Within r²SCAN+U, Mn2Fe4O15P3 (space group C2/c) is found to have a V/N of 11.3 Å^3/atom.
Within HSE06, Sc2CS (space group R-3m) is found to have a calculated minimum direct band gap of 1.08 eV.